Simulation summary

We ran r2SCAN on Zr12CuAl3 (P4/mmm, #123) and found that its 11 component of the elastic stiffness tensor in Voigt notation is 149 GPa, its 12 component of the elastic stiffness tensor in Voigt notation is 77.5 GPa, its 13 component of the elastic stiffness tensor in Voigt notation is 78.0 GPa, its 33 component of the elastic stiffness tensor in Voigt notation is 147 GPa, its 44 component of the elastic stiffness tensor in Voigt notation is 59.1 GPa and its 66 component of the elastic stiffness tensor in Voigt notation is 62.4 GPa. When Cs2(C6HO4Cl2)2(C6H2O4Cl2)·6H2O (P-1, #2) is calculated with r2SCAN+rVV10, the 24 component of the elastic stiffness tensor in Voigt notation is 2.5 GPa, the 25 component of the elastic stiffness tensor in Voigt notation is 0.2 GPa, the 26 component of the elastic stiffness tensor in Voigt notation is 1.1 GPa, the 34 component of the elastic stiffness tensor in Voigt notation is 0.4 GPa, the 35 component of the elastic stiffness tensor in Voigt notation is -0.4 GPa and the 36 component of the elastic stiffness tensor in Voigt notation is 1.3 GPa. When YZr4O9 (P1, #1) is calculated with r2SCAN, the 45 component of the elastic stiffness tensor in Voigt notation is -1.5 GPa, the 46 component of the elastic stiffness tensor in Voigt notation is 9.3 GPa and the 56 component of the elastic stiffness tensor in Voigt notation is -8.5 GPa. When CaLa2HfAs4 (P2/m, #10) is calculated with r2SCAN+rVV10, the 46 component of the elastic stiffness tensor in Voigt notation is 19.3 GPa.